DFT results

strained AlAs/GaAs(001) heterojunction with pseudomorphic AlAs, interface-2; TASK (remark: not checked against measurements); conduction band offset (CBM of AlAs less that of GaAs) 0.18 eV
strained Al0.5Ga0.5N/GaN(0001) heterojunction with pseudomorphic Al0.5Ga0.5N, interface 2 of the stack, GaN (000-1) (nitrogen face) to Al0.5Ga0.5N; TASK (remark: the alloy is an ordered stand-in; not checked against measurements); conduction band offset (CBM of Al0.5Ga0.5N less that of GaN) 0.71 eV
monolayer InSe on a polar monolayer of α-In2Se3-type Ga2Te3, 1×1 on 1×1 cells, the polar layer strained to fit, the polar layer's dipole towards InSe, which lies on its fourfold side; r2SCAN+rVV10 (remark: not checked against measurements; rough, as the gap is nearly or fully closed); E_CBM(InSe) − E_CBM(polar layer) -0.099 eV; InSe CBM referenced to the vacuum level on the polar-layer side -5.035 eV
GaS monolayer on a polar α-In2Se3 monolayer, √3×√3 polar layer rotated 30° and strained to the 2×2 GaS lattice, with its polarization and tetrahedrally coordinated side toward the overlayer; optB86b-vdW (remark: not checked against measurements); E_CBM(GaS) − E_CBM(polar layer) 0.759 eV; GaS CBM referenced to the vacuum level on the polar-layer side -5.082 eV